Simulation summary

Compound	System	Theory	Remark	d_avg of the bonds involved in the stretching mode [Å]
hydroxylated (101) face of α-cristobalite SiO2 with 4.9 OH nm⁻² present as single silanols	band of the Hf-H stretch of HfH bonded to five C, N and O (one mode per cell) at the reacting site after the step O-Hf(C5H5)(NMe2)2* → O-HfH(C5H5)(NMe2)* + MeN=CH2 (earlier: HfCp(NMe2)3 binds at O-H and loses NMe2 as HNMe2), A_cell = 1.6 nm²	PBEsol	the product may have lower forms	1.910
Si(100)-(2×1) with 0.5 ML OH and 0.5 ML H (one of each on every dimer, OH all on one side of the row)	band of the O-H stretch of OH bonded to Si (one mode per cell) at the reacting site before the step O-H* + SiMe3(NMe2) → O-SiMe3* + HNMe2, A_cell = 1.2 nm²	PBEsol	-	0.974